Computed values

## InSb2S4Cl in C2/m, (20-1) surface, ending in S over S, 2 Sb (out of Sb2Cl) and 2 S, from the bulk band edges
HSE results
IP: 6.5 eV

## chalcopyrite ZnGeP₂(1 1 0) in I4̄2d, outermost layer ZnGeP₂, subsurface ZnGeP₂
r²SCAN results
out-of-plane displacement of outer zinc atoms (positive away from the slab centre): -0.40 Å
out-of-plane displacement of outer germanium atoms (positive away from the slab centre): -0.42 Å